DFT results

* TlY3O6 in R-3: r²SCAN computed Eg^dir 2.85 eV
* tetragonal CuAl3Sb2Te2 in P-4m2, tetragonal: HSE06 computed Eg^dir 1.67 eV, computed band gap in the presence of spin-orbit coupling 1.45 eV, mass per unit volume 4.68 g/cm³, energy relative to competing phases 10 meV per atom
* trigonal silicon(IV) selenide in P-3m1, trigonal: HSE06+D3 computed Eg^dir 1.91 eV, mass per unit volume 5.11 g/cm³, energy relative to competing phases 53 meV per atom [observed: SiSe2 (Ibam): density 3.65 g/cm³]
* chalcopyrite copper gallium ditelluride in I-42d, tetragonal: HSE06 computed Eg^dir 1.32 eV, computed band gap in the presence of spin-orbit coupling 1.07 eV [observed: band gap 1.23 eV (chalcopyrite), band gap 1.18 eV (chalcopyrite)]
* orthorhombic ordered Sc0.25Al0.75N in Pmn2_1, orthorhombic: HSE06 computed Eg^dir 5.06 eV, mass per unit volume 3.36 g/cm³, energy relative to competing phases 111 meV per atom
* tetragonal Ag2HgGeSe4 in I-4, tetragonal: HSE06 computed Eg^dir 0.81 eV, computed band gap in the presence of spin-orbit coupling 0.71 eV
* tetragonal CuIn3Sb2Te2 in P-4m2, tetragonal: HSEsol computed Eg^dir 0.56 eV, mass per unit volume 5.94 g/cm³, energy relative to competing phases 10 meV per atom
* orthorhombic aluminum tin oxide Al2SnO4 in Ama2, orthorhombic: HSEsol computed Eg^dir 4.60 eV, mass per unit volume 4.09 g/cm³, energy relative to competing phases 120 meV per atom